Computed values

formula & space group & method & result \\
\hline
BaCl$_4$Zn & Pnna, #52 & hybrid DFT (HSE06) & calculated minimum direct energy gap 6.27 eV; calculated E$_g$ (with SOC) 6.26 eV \\
HfNi$_2$Pd & P4/mmm, #123 & DFT (r2SCAN) & Hf 5d orbital occupancy per atom 3.1; E$_F$-referenced center of mass of the occupied Hf 5d partial DOS -4.00 eV; Ni 3d orbital occupancy per atom 8.9; E$_F$-referenced center of mass of the occupied Ni 3d partial DOS -2.59 eV; Pd 4d orbital occupancy per atom 9.2; E$_F$-referenced center of mass of the occupied Pd 4d partial DOS -4.73 eV \\
La$_4$RuZn$_2$ & C2/m, #12 & DFT (r2SCAN) & average atomic basin volume of lanthanum from Bader analysis 27.3 Å3; average atomic basin volume of ruthenium from Bader analysis 29.0 Å3; average atomic basin volume of zinc from Bader analysis 28.7 Å3 \\
Ra2SrPuO6 & P21/c & r²SCAN shifted to the HSE06 gap & E$_{onset}$ (direct absorption, α = 1/μm) 3.01 eV; calculated E$_{onset}$ − E$_g$ 0.17 eV; E$_{onset}$ (direct absorption, α = 10/μm) 4.31 eV; absorption coefficient at 589 nm from direct transitions 0.00 per μm; ideal PCE at 0.5 μm absorber thickness (direct transitions only) 1.9 % \\